Simulation summary

[detailed balance with unit sticking on rev-vdW-DF2] BHCl2 adsorbed on Mo(111) (remark: this method missed its lab check on binding energies): log10 of the desorption rate constant in s⁻¹ at 200 °C = -9.4, log10 of the desorption rate constant in s⁻¹ at 300 °C = -4.9, log10 of the desorption rate constant in s⁻¹ at 400 °C = -1.8
[detailed balance with unit sticking on rev-vdW-DF2] C2H6 adsorbed on Al-terminated γ-TiAl(110) (remark: this method missed its lab check on binding energies): log10 of the desorption rate constant in s⁻¹ at 200 °C = 12.2, log10 of the desorption rate constant in s⁻¹ at 300 °C = 12.3, log10 of the desorption rate constant in s⁻¹ at 400 °C = 12.4
[detailed balance with unit sticking on r2SCAN+rVV10//rev-vdW-DF2] CH3C(CH2)OH/Ru(0001) (remark: the same calculation in rev-vdW-DF2 missed its lab check on binding energies): log10 of the desorption rate constant in s⁻¹ at 200 °C = -1.7, log10 of the desorption rate constant in s⁻¹ at 300 °C = 1.7, log10 of the desorption rate constant in s⁻¹ at 400 °C = 4.1
[detailed balance with unit sticking on optB88-vdW//rev-vdW-DF2] NH3 adsorbed on the Si-terminated TiSi(210) surface (b < c < a) (remark: the same calculation in rev-vdW-DF2 missed its lab check on binding energies): log10 of the desorption rate constant in s⁻¹ at 200 °C = 3.4, log10 of the desorption rate constant in s⁻¹ at 300 °C = 5.4, log10 of the desorption rate constant in s⁻¹ at 400 °C = 6.8
[detailed balance with unit sticking on r2SCAN+rVV10//rev-vdW-DF2] WO2 adsorbed on W(110) (remark: the same calculation in rev-vdW-DF2 missed its lab check on binding energies): log10 of the desorption rate constant in s⁻¹ at 200 °C = -54.9, log10 of the desorption rate constant in s⁻¹ at 300 °C = -42.2, log10 of the desorption rate constant in s⁻¹ at 400 °C = -33.3
[detailed balance with unit sticking on r2SCAN+rVV10//rev-vdW-DF2] O3/Pt(111) (remark: the same calculation in rev-vdW-DF2 missed its lab check on binding energies): log10 of the desorption rate constant in s⁻¹ at 200 °C = -7.0, log10 of the desorption rate constant in s⁻¹ at 300 °C = -3.0, log10 of the desorption rate constant in s⁻¹ at 400 °C = -0.1
[detailed balance with unit sticking on rev-vdW-DF2] SiH3F adsorbed on Si-terminated Mo3Si(110) (remark: this method missed its lab check on binding energies): log10 of the desorption rate constant in s⁻¹ at 200 °C = 0.8, log10 of the desorption rate constant in s⁻¹ at 300 °C = 3.6, log10 of the desorption rate constant in s⁻¹ at 400 °C = 5.5
[detailed balance with unit sticking on RPBE//rev-vdW-DF2] HN(CH3)2 adspecies on the Si-terminated (011) surface of PtSi (cell axes b < a < c) (remark: the same calculation in rev-vdW-DF2 missed its lab check on binding energies): log10 of the desorption rate constant in s⁻¹ at 200 °C = 8.8, log10 of the desorption rate constant in s⁻¹ at 300 °C = 10.2, log10 of the desorption rate constant in s⁻¹ at 400 °C = 11.2
[detailed balance with unit sticking on r2SCAN+rVV10//rev-vdW-DF2] Al(CH3CH(CH2)CH3)2(acac) adsorbed on Al-terminated RuAl(100), acac: acetylacetonate (remark: the same calculation in rev-vdW-DF2 missed its lab check on binding energies): log10 of the desorption rate constant in s⁻¹ at 200 °C = -9.8, log10 of the desorption rate constant in s⁻¹ at 300 °C = -4.4, log10 of the desorption rate constant in s⁻¹ at 400 °C = -0.7
[detailed balance with unit sticking on optB88-vdW//rev-vdW-DF2] C2H6/Ir(111) (remark: the same calculation in rev-vdW-DF2 missed its lab check on binding energies): log10 of the desorption rate constant in s⁻¹ at 200 °C = 11.0, log10 of the desorption rate constant in s⁻¹ at 300 °C = 11.5, log10 of the desorption rate constant in s⁻¹ at 400 °C = 11.8
[detailed balance with unit sticking on r2SCAN+rVV10//rev-vdW-DF2] HfCl4 adsorbed on the Si-terminated HfSi(210) surface (b < c < a) (remark: the same calculation in rev-vdW-DF2 missed its lab check on binding energies): log10 of the desorption rate constant in s⁻¹ at 200 °C = -12.2, log10 of the desorption rate constant in s⁻¹ at 300 °C = -7.1, log10 of the desorption rate constant in s⁻¹ at 400 °C = -3.5
[detailed balance with unit sticking on rev-vdW-DF2] CH2NH/Co(0001) (remark: this method missed its lab check on binding energies): log10 of the desorption rate constant in s⁻¹ at 200 °C = 1.7, log10 of the desorption rate constant in s⁻¹ at 300 °C = 4.4, log10 of the desorption rate constant in s⁻¹ at 400 °C = 6.3
[detailed balance with unit sticking on optB88-vdW//rev-vdW-DF2] atomic Cl adsorbed on Mo/Si-terminated tetragonal MoSi2(110) (remark: the same calculation in rev-vdW-DF2 missed its lab check on binding energies): log10 of the desorption rate constant in s⁻¹ at 200 °C = -25.2, log10 of the desorption rate constant in s⁻¹ at 300 °C = -18.4, log10 of the desorption rate constant in s⁻¹ at 400 °C = -13.6
[detailed balance with unit sticking on r2SCAN+rVV10//rev-vdW-DF2] AlH(CH3)2 on the mixed aluminum/cobalt-terminated CoAl (110) surface (remark: the same calculation in rev-vdW-DF2 missed its lab check on binding energies; some starts fell apart, so it may be short-lived; the slab's lower magnetic state isn't used): log10 of the desorption rate constant in s⁻¹ at 200 °C = -12.9, log10 of the desorption rate constant in s⁻¹ at 300 °C = -7.7, log10 of the desorption rate constant in s⁻¹ at 400 °C = -4.2
[detailed balance with unit sticking on rev-vdW-DF2] SiH4/NbSi2(10-12) (Si-terminated) (remark: this method missed its lab check on binding energies; some starts fell apart, so it may be short-lived): log10 of the desorption rate constant in s⁻¹ at 200 °C = 7.3, log10 of the desorption rate constant in s⁻¹ at 300 °C = 8.8, log10 of the desorption rate constant in s⁻¹ at 400 °C = 9.9
[detailed balance with unit sticking on optB88-vdW//rev-vdW-DF2] cyclo[CH(SiCl3)CHCHCHCH] adsorbed on Si-terminated CoSi2(111) (remark: the same calculation in rev-vdW-DF2 missed its lab check on binding energies): log10 of the desorption rate constant in s⁻¹ at 200 °C = 9.4, log10 of the desorption rate constant in s⁻¹ at 300 °C = 10.8, log10 of the desorption rate constant in s⁻¹ at 400 °C = 11.8
[detailed balance with unit sticking on optB88-vdW//rev-vdW-DF2] SiClF3 adsorbate on a Si/Ti-terminated (131) slab of C54-type TiSi2 (bulk axes a < b < c) (remark: the same calculation in rev-vdW-DF2 missed its lab check on binding energies): log10 of the desorption rate constant in s⁻¹ at 200 °C = 9.3, log10 of the desorption rate constant in s⁻¹ at 300 °C = 10.4, log10 of the desorption rate constant in s⁻¹ at 400 °C = 11.1
[detailed balance with unit sticking on rev-vdW-DF2] AlCl2F on the mixed aluminum/rhodium-terminated RhAl (110) surface (remark: this method missed its lab check on binding energies; some starts fell apart, so it may be short-lived): log10 of the desorption rate constant in s⁻¹ at 200 °C = -3.9, log10 of the desorption rate constant in s⁻¹ at 300 °C = -0.3, log10 of the desorption rate constant in s⁻¹ at 400 °C = 2.3
[detailed balance with unit sticking on rev-vdW-DF2] CH3I on the mixed aluminum/scandium-terminated Al3Sc (111) surface (remark: this method missed its lab check on binding energies): log10 of the desorption rate constant in s⁻¹ at 200 °C = 7.3, log10 of the desorption rate constant in s⁻¹ at 300 °C = 8.6, log10 of the desorption rate constant in s⁻¹ at 400 °C = 9.4
[detailed balance with unit sticking on r2SCAN+rVV10//rev-vdW-DF2] TiCl4 on the mixed nitrogen/titanium-terminated TiN (100) surface (remark: the same calculation in rev-vdW-DF2 missed its lab check on binding energies): log10 of the desorption rate constant in s⁻¹ at 200 °C = -27.7, log10 of the desorption rate constant in s⁻¹ at 300 °C = -19.8, log10 of the desorption rate constant in s⁻¹ at 400 °C = -14.2
[detailed balance with unit sticking on rev-vdW-DF2] atomic I adsorbed on Ni(111) (remark: this method missed its lab check on binding energies): log10 of the desorption rate constant in s⁻¹ at 200 °C = -19.5, log10 of the desorption rate constant in s⁻¹ at 300 °C = -13.6, log10 of the desorption rate constant in s⁻¹ at 400 °C = -9.5
[detailed balance with unit sticking on r2SCAN+rVV10//rev-vdW-DF2] SiCl3N(CH3)2 adsorbed on Si-terminated TaSi2(10-12) (remark: the same calculation in rev-vdW-DF2 missed its lab check on binding energies): log10 of the desorption rate constant in s⁻¹ at 200 °C = 10.5, log10 of the desorption rate constant in s⁻¹ at 300 °C = 11.7, log10 of the desorption rate constant in s⁻¹ at 400 °C = 12.5
[detailed balance with unit sticking on rev-vdW-DF2] Rh(MeCp)(chd) adsorbed on Rh(211), chd: 1,3-cyclohexadiene (remark: this method missed its lab check on binding energies): log10 of the desorption rate constant in s⁻¹ at 200 °C = -15.0, log10 of the desorption rate constant in s⁻¹ at 300 °C = -9.1, log10 of the desorption rate constant in s⁻¹ at 400 °C = -5.0
[detailed balance with unit sticking on rev-vdW-DF2] MoCl4/β-Mo2N(001) (mixed Mo/N termination) (remark: this method missed its lab check on binding energies): log10 of the desorption rate constant in s⁻¹ at 200 °C = -42.9, log10 of the desorption rate constant in s⁻¹ at 300 °C = -32.1, log10 of the desorption rate constant in s⁻¹ at 400 °C = -24.6
[detailed balance with unit sticking on rev-vdW-DF2] Cu(P(CH3)3)Cp adsorbed on Al-terminated θ-CuAl2(001) (remark: this method missed its lab check on binding energies): log10 of the desorption rate constant in s⁻¹ at 200 °C = -0.3, log10 of the desorption rate constant in s⁻¹ at 300 °C = 2.9, log10 of the desorption rate constant in s⁻¹ at 400 °C = 5.0
[detailed balance with unit sticking on rev-vdW-DF2] cyclo[CH2CH2CH2CH2CH2] adsorbate on Ni-terminated Ni2Si(100) in the δ phase (setting with b < a < c) (remark: this method missed its lab check on binding energies): log10 of the desorption rate constant in s⁻¹ at 200 °C = 8.9, log10 of the desorption rate constant in s⁻¹ at 300 °C = 10.2, log10 of the desorption rate constant in s⁻¹ at 400 °C = 11.0
[detailed balance with unit sticking on optB88-vdW//rev-vdW-DF2] TaCl3 adsorbed on Al-terminated Al3Ta(110) (remark: the same calculation in rev-vdW-DF2 missed its lab check on binding energies): log10 of the desorption rate constant in s⁻¹ at 200 °C = -24.0, log10 of the desorption rate constant in s⁻¹ at 300 °C = -16.9, log10 of the desorption rate constant in s⁻¹ at 400 °C = -12.0
[detailed balance with unit sticking on RPBE//rev-vdW-DF2] CH3NH2/Al3Ti(110) (Al-terminated) (remark: the same calculation in rev-vdW-DF2 missed its lab check on binding energies): log10 of the desorption rate constant in s⁻¹ at 200 °C = 11.3, log10 of the desorption rate constant in s⁻¹ at 300 °C = 12.1, log10 of the desorption rate constant in s⁻¹ at 400 °C = 12.7
[detailed balance with unit sticking on rev-vdW-DF2] MoO2Cl2/Mo5Si3(110) (Si-terminated) (remark: this method missed its lab check on binding energies): log10 of the desorption rate constant in s⁻¹ at 200 °C = -8.5, log10 of the desorption rate constant in s⁻¹ at 300 °C = -3.7, log10 of the desorption rate constant in s⁻¹ at 400 °C = -0.4
[detailed balance with unit sticking on RPBE//rev-vdW-DF2] CH3NCH2/NiSi2(111) (Si-terminated) (remark: the same calculation in rev-vdW-DF2 missed its lab check on binding energies): log10 of the desorption rate constant in s⁻¹ at 200 °C = 11.9, log10 of the desorption rate constant in s⁻¹ at 300 °C = 12.9, log10 of the desorption rate constant in s⁻¹ at 400 °C = 13.5
[detailed balance with unit sticking on RPBE//rev-vdW-DF2] SiF4 on the mixed silicon/titanium-terminated Ti5Si3 (0001) surface (remark: the same calculation in rev-vdW-DF2 missed its lab check on binding energies; the program warned about an electronic state): log10 of the desorption rate constant in s⁻¹ at 200 °C = 11.0, log10 of the desorption rate constant in s⁻¹ at 300 °C = 11.9, log10 of the desorption rate constant in s⁻¹ at 400 °C = 12.5
[detailed balance with unit sticking on optB88-vdW//rev-vdW-DF2] Ni(CH2CHCH2)Cp adsorbed on Al/Ni-terminated NiAl(110) (remark: the same calculation in rev-vdW-DF2 missed its lab check on binding energies): log10 of the desorption rate constant in s⁻¹ at 200 °C = 9.9, log10 of the desorption rate constant in s⁻¹ at 300 °C = 11.0, log10 of the desorption rate constant in s⁻¹ at 400 °C = 11.7